Computed values

Crystal; Case; Theory; Remark; O 1s binding energy shift without final-state effects, relative to the O average in the defect-free film [eV]; Initial-state O 1s core-level shift (CLS) from the same atom's binding energy in the pristine structure [eV]
a-InGaZnO₄ (cooling rate 270 K/ps); "O atom (bonded to 1 In and 2 Ga; 3.28 Å from the defect) at an O vacancy (charge 0; the missing O was bonded to 2 In, 1 Ga and 1 Zn; nearest metals Ga at 1.6 Å, In at 1.9 Å, Zn at 2.0 Å, In at 2.3 Å and In at 3.6 Å)"; r2SCAN; "not checked against measurements; a learned potential made the glass; with the core hole its sign may differ"; -0.08; -0.17